Simulation summary

| compound | case | theory | remark | ionization energy I at the face with positive polarization charge [eV] | ionisation energy at the polarisation's negative face [eV] | depth of the conduction band minimum below the vacuum level of the positive polar face [eV] | Eea (negatively polarised face) [eV] | theoretical bandgap energy (counting any surface states) [eV] |
|---|---|---|---|---|---|---|---|---|
| unsupported 4-cation-layer (011) slab cleaved from ferroelectric o-Hf0.5Zr0.5O2 (Pca21) | P ∥ c, alt. Hf/Zr planes, F⁻ ads. on (+) face, O swapped for F on (−) face, 1 each per 37 Å² | HSE06 on r2SCAN+rVV10 geometries | not checked against measurements; the k-mesh can miss a band edge | 9.17 | 7.18 | 3.80 | 1.82 | 5.37 |